First-principles data

r2SCAN meta-GGA gives Zr3PdZn2 (P4mm, tetragonal) a product of resistivity and electron mean free path along the least favourable axis of 35.0 ×10⁻¹⁶ Ω m².
r2SCAN meta-GGA gives Y3AgSn3 (C2/m) a product of resistivity and electron mean free path along the least favourable axis of 53.6 ×10⁻¹⁶ Ω m².
r2SCAN meta-GGA gives Zr3Tc2Cu (P4/mmm) a product of resistivity and electron mean free path along the least favourable axis of 11.0 ×10⁻¹⁶ Ω m².
r2SCAN meta-GGA gives Ti2AsN (R3m) a product of resistivity and electron mean free path along the least favourable axis of 44.4 ×10⁻¹⁶ Ω m².
r2SCAN meta-GGA predicts that TaPd6In (P4/mmm) has a product of resistivity and electron mean free path along the least favourable axis of 49.3 ×10⁻¹⁶ Ω m².
r2SCAN meta-GGA gives ScMn2B6 (Immm, orthorhombic) a product of resistivity and electron mean free path along the least favourable axis of 31.6 ×10⁻¹⁶ Ω m².
r2SCAN meta-GGA gives YbCmO4 (R-3m) a product of resistivity and electron mean free path along the least favourable axis of 41.1 ×10⁻¹⁶ Ω m² and a current spin polarisation P of 100 %.
r2SCAN meta-GGA predicts that Hf2GaAl (Amm2, orthorhombic) has a product of resistivity and electron mean free path along the least favourable axis of 20.8 ×10⁻¹⁶ Ω m².
r2SCAN meta-GGA predicts that Sc2Mg2AuHgZn2 (P-4m2) has a product of resistivity and electron mean free path along the least favourable axis of 20.5 ×10⁻¹⁶ Ω m².
r2SCAN meta-GGA gives Sr2Cu3Ge5 (Ibam, orthorhombic) a product of resistivity and electron mean free path along the least favourable axis of 35.4 ×10⁻¹⁶ Ω m².
r2SCAN meta-GGA predicts that UGe2 (Cmmm) has a product of resistivity and electron mean free path along the least favourable axis of 32.2 ×10⁻¹⁶ Ω m².
r2SCAN meta-GGA predicts that eta-MgZn2 (P6_3/mmc, hexagonal) has a product of resistivity and electron mean free path along the least favourable axis of 18.1 ×10⁻¹⁶ Ω m².
r2SCAN meta-GGA gives Pd4Pt3P2 (P-1, triclinic) a product of resistivity and electron mean free path along the least favourable axis of 24.1 ×10⁻¹⁶ Ω m².
r2SCAN meta-GGA predicts that Pt3Au (R-3m, rhombohedral) has a product of resistivity and electron mean free path along the least favourable axis of 9.95 ×10⁻¹⁶ Ω m².
r2SCAN meta-GGA predicts that SrMg4Cu2 (P4_2/mnm, tetragonal) has a product of resistivity and electron mean free path along the least favourable axis of 16.1 ×10⁻¹⁶ Ω m².
r2SCAN meta-GGA predicts that Sr2Mg3ZnGe4 (P-4m2, tetragonal) has a product of resistivity and electron mean free path along the least favourable axis of 505 ×10⁻¹⁶ Ω m².
r2SCAN meta-GGA predicts that MgPdAg (P6_3/mmc, hexagonal) has a product of resistivity and electron mean free path along the least favourable axis of 9.90 ×10⁻¹⁶ Ω m².
r²SCAN+rVV10 predicts that Y6ZnSb2 (P-62m, hexagonal) has a product of resistivity and electron mean free path along the least favourable axis of 105 ×10⁻¹⁶ Ω m² and a current spin polarisation P of 79 %.
r2SCAN meta-GGA gives HfAu3 (Pmmn, orthorhombic) a product of resistivity and electron mean free path along the least favourable axis of 22.1 ×10⁻¹⁶ Ω m².
r2SCAN meta-GGA predicts that YCu2ZnGa (Imm2) has a product of resistivity and electron mean free path along the least favourable axis of 11.3 ×10⁻¹⁶ Ω m².
r2SCAN meta-GGA predicts that CaLaCo4Si2 (P-6m2) has a product of resistivity and electron mean free path along the least favourable axis of 46.8 ×10⁻¹⁶ Ω m².
r2SCAN meta-GGA predicts that HfTi3Mn4 (P4/mmm, tetragonal) has a product of resistivity and electron mean free path along the least favourable axis of 7.80 ×10⁻¹⁶ Ω m² and a current spin polarisation P of 28 %.
r2SCAN meta-GGA gives LaPdSn3 (Pmn2_1, orthorhombic) a product of resistivity and electron mean free path along the least favourable axis of 65.3 ×10⁻¹⁶ Ω m².
r2SCAN meta-GGA predicts that Hf2ZrPd4Sb4 (Pm, monoclinic) has a product of resistivity and electron mean free path along the least favourable axis of 275 ×10⁻¹⁶ Ω m².